compound	space group	system	functional	remark	result
Cu3Sn2Bi	P6_3/mmc	point defect In_Sn, 1 out of 12	r²SCAN+SOC	-	substitutional energy -0.1 eV
MgSiO3 post-perovskite	Cmcm	In substituting for Si, 1 in 12	HSE06	doubtful: it includes the strain energy of another functional's geometry	substitutional energy 7.7 eV
Ba2LaFeO6	Fm-3m	-	vdW-DF-cx	not the ground state	largest on-site spin moment 2.355 μB
L21 TiFe2Al	-	-	PBEsol+DMFT	-	largest paramagnetic-state d-shell local moment at long times 0.411 μB; largest instantaneous d-shell moment m_inst 1.718 μB